We ran the study of doping limits (r²SCAN+rVV10, against HSE06's band edges) on BiSiTe3 (P-31m) and found that its n-type dopability limit below the conduction-band minimum (CBM) is 0.20 eV and its p-type Fermi-level pinning energy above the valence-band maximum is -0.34 eV.
When Ta2CCl2 (P-3m1) is calculated with r2SCAN, the ρ_calc is 8.39 g/cm^3, the E_coh is 6.31 eV per atom and the Fermi-level density of states is 0.258 per eV per atom.
When NiAl2 (Fm-3m) is calculated with r2SCAN, the cell volume per atom is 14.9 Å3/atom.
When Ga7AlBi8 (F-43m) is calculated with PBEsol, the G-modulus is 21 GPa and the modulus of elasticity in tension is 55 GPa.